{"formula": "Mo(NH)Br3(ad) → Mo(HBr)NBr2(ad) step on the Mo/N termination of β-Mo2N(001)", "xc": "RPBE//rev-vdW-DF2", "remark": "this method puts whole depositions too far uphill; the program warned about an electronic state; a bond is so stretched that an adsorbate may be little more than its pieces", "reaction energy with each species adsorbed separately [eV]": 1.95}
{"formula": "Rh(211): cyclo[C(CH2CH3)(O)CHCHCHCH]* → cyclo[C(CH2CH3)(O)CHCCHCH]* + H*", "xc": "RPBE//rev-vdW-DF2", "remark": "not checked against measurements", "reaction energy with each species adsorbed separately [eV]": 0.66}
{"formula": "Co–ligand bond breaking in Co(CH3N(CH2)CH2CH2N(CH3)CH3)Cl2* to produce CoCl2* + CH3N(CH2)CH2CH2N(CH3)CH3* on the Al/Co-terminated CoAl(110) slab", "xc": "RPBE//rev-vdW-DF2", "remark": "this method puts whole depositions too far uphill", "reaction energy with each species adsorbed separately [eV]": 0.11}
{"formula": "adsorbate-free c(4×4)β GaAs(001)", "case": "reaction AsH3(g) → AsH2* + H* (dissociative adsorption) at the two atoms of one dimer (bare As and bare As), central dimer of the block, 1.28 nm² surface cell", "xc": "RPBE//r2SCAN+rVV10", "remark": "not checked against measurements; other bonds change too", "ΔE_rxn from the separated reactants to the product [eV]": 1.32}
{"formula": "hydrogenated amorphous silicon carbide (SiC:H) with 42% H (modelled as Si40C44H60)", "case": "reaction Si-CH3 + HCl → Si-Cl + CH4 of one molecule with one Si-CH3 bond, at one 1.87 Å bond picked for a low transition state, with the attacked Si bonded to 1 H and 3 C, and the leaving C to 3 H and 1 Si at angles of 107°, 112° and 114° to the bond", "xc": "PBE0-D3(BJ) on r2SCAN+rVV10 geometries", "remark": "the same calculation in r2SCAN+rVV10 missed its lab check on reaction energies; the glass is a bond-switching model", "final-state energy relative to the free reactant molecule and pristine glass (by-product in the gas phase, negative if exoergic) [eV]": -1.19}
{"formula": "H-transfer step from adsorbed CH2CH to the Ni(111) surface, CH2CH* → CH2C* + H*", "xc": "r2SCAN+rVV10//rev-vdW-DF2", "remark": "not checked against measurements", "reaction energy with each species adsorbed separately [eV]": -0.26}
{"formula": "O-transfer step from adsorbed HCHO to the Ir(111) surface, HCHO* → CH2* + O*", "xc": "rev-vdW-DF2", "remark": "not checked against measurements", "reaction energy with each species adsorbed separately [eV]": -0.17}
{"formula": "Si(100)-(2×1), OH + H on every dimer, non-alternating (all OH on the same side of the dimer row)", "case": "reaction O-H* + O-HfCl3* → (O)2HfCl2* + HCl (later ligand exchange; following O-H* + HfCl4 → O-HfCl3* + HCl; the grafted Hf is bonded to one O and one OH of the surface), 1.18 nm² surface cell", "xc": "r2SCAN+rVV10", "remark": "not checked against measurements", "overall reaction energy, products separated [eV]": 0.82, "ΔEr to the adsorbed product state, prior to desorption [eV]": 0.37, "ΔE_des of the gaseous product [eV]": 0.45}
{"formula": "the reaction CO* → C* + O* on Si-terminated TaSi2(10-12)", "xc": "rev-vdW-DF2", "remark": "not checked against measurements; the surface itself rearranges", "reaction energy with each species adsorbed separately [eV]": -0.95}
{"formula": "*Nb(CH3)3Cl2 + *SiI3 → *Nb(CH3)3Cl + *SiClI3 on Si-terminated NbSi2(10-12)", "xc": "optB88-vdW//rev-vdW-DF2", "remark": "this method puts whole depositions too far uphill", "reaction energy with each species adsorbed separately [eV]": 0.89}
{"formula": "native copper oxide modeled as Cu2O(100) with 5.6 bridging OH nm⁻²", "case": "reaction [C6H6N]* + HfCl4 → Cl* + [C6H6N]HfCl3 at a full inhibitor layer of aniline (bound by aniline + OH* → C6H6N* + H2O; 4.2 per nm²), 1.43 nm² supercell", "xc": "rev-vdW-DF2//r2SCAN+rVV10", "remark": "not checked against measurements", "reaction energy between isolated reactants and isolated products [eV]": 0.43}
{"formula": "bare Ru(0001) surface", "case": "reaction IiPr → C9H15N2* + H* (by C-H scission; IiPr = 1,3-diisopropylimidazol-2-ylidene), 1.01 nm² supercell", "xc": "rev-vdW-DF2//r2SCAN+rVV10", "remark": "not checked against measurements", "reaction energy before product desorption, relative to the separated reactants, with the surface annealed [eV]": -2.94}